First-principles data

| crystal | symmetry | theory | remark | mixing enthalpy with respect to C2/m LaY5N6 and C2/m LaLu5N6 [meV/atom] |
|---|---|---|---|---|
| LaY2Lu3N6 | C2/m | BLYP | doubtful: it includes the strain energy of another functional's geometry | 4.508 |
| LaYLu4N6 | C2, no. 5 | DFT-PBEsol | doubtful: the cell and its end members may not have kept one structure | 5.139 |